DFT results

[r2SCAN+rVV10] FeRu3Si4 (#229) (remark: doubtful: the average over energy may be far from the value at the Fermi level itself, and can even change the other way): density of electronic states g(E) within roughly 0.4 eV on either side of the Fermi level = 0.187 states/eV per atom
[PBEsol] InSnBi (#216) (remark: doubtful): density of electronic states g(E) within roughly 0.4 eV on either side of the Fermi level = 0.440 states/eV per atom